[DFT-HSE06] 4H-SiC, O–N defect pair (O_i–N_i), 4H polytype, charge 0, spin 1/2, about Cs symmetry, nucleus: C with 1 N at 1.35 Å, 1 O at 1.36 Å and 2 Si at 1.89 Å, 1.35 Å from the atom with the most spin (remark: this charge is never the stable one): ¹³C Fermi contact term a = -12.4 MHz, ¹³C anisotropic hyperfine parameter b (A∥ = a + 2b) = 21.9 MHz, atomic spin population (Voronoi partitioning) = 0.165 electrons, s-projected spin magnetization within the atom's PAW sphere = 0.002 electrons, integrated p spin density inside the atomic PAW sphere = 0.095 electrons
[DD-PBE0 on HSE06 geometries] C (Fd-3m), substitutional O dopant, charge -1, spin 1/2, about Cs symmetry, nucleus: C with 4 C at 1.54 to 1.55 Å, 2.51 Å from the atom with the most spin, mean of 2 alike: ¹³C Fermi contact term a = 17.2 MHz, ¹³C anisotropic hyperfine parameter b (A∥ = a + 2b) = 1.39 MHz, atomic spin population (Voronoi partitioning) = 0.008 electrons
[DFT-HSE06] low quartz (SiO2), C–As defect pair (C_O–As_Si), charge 0, spin 1/2, about C1 symmetry, nucleus: C with 1 O at 1.35 Å, 1 Si at 1.85 Å and 1 As at 1.89 Å, part of the defect and with the most spin: ¹³C Fermi contact term a = 84.7 MHz, ¹³C anisotropic hyperfine parameter b (A∥ = a + 2b) = 67.2 MHz, atomic spin population (Voronoi partitioning) = 0.723 electrons, s-projected spin magnetization within the atom's PAW sphere = 0.024 electrons, integrated p spin density inside the atomic PAW sphere = 0.358 electrons